First-principles data

When a surface Ru atom (bonded to 6 Al and 4 Ru, and to Cl of the adsorbate; 0.2 Å above the adsorbate-free surface's top heavy atom; one of 3 alike) beside intact adsorbed SnCl4 on clean RuAl(110) (adsorbed at an areal density of 1.00/nm²) is calculated with PBEsol ΔSCF on r2SCAN+rVV10 geometries (remark: its lab check passed, but had no case like this; partly dissociated, with a bond stretched by over 18%; its calibration, in a metal, may not carry over; at best metastable, as a reacted form is lower), the core-level Ru 3d5/2 binding energy (from the Fermi level, calibrated to one measured line) is 278.86 eV. We ran PBEsol ΔSCF on r2SCAN+rVV10 geometries on a surface Ru atom (bonded to H and 9 Ru; level with the adsorbate-free surface's top heavy atom; one of 2 alike) beside reacted SiH2(NEt2)2 (split into C8H20N2Si (on Ru) and 2 × H (on Ru)) on bare Ru(0001) (coverage 0.63 per nm²) (remark: its lab check passed, but had no case like this; other products may be lower) and found that its core-level Ru 3d5/2 binding energy (from the Fermi level, calibrated to one measured line) is 279.65 eV and its core-level Ru 3d5/2 binding-energy shift (relative to the substrate's own line) is -0.34 eV.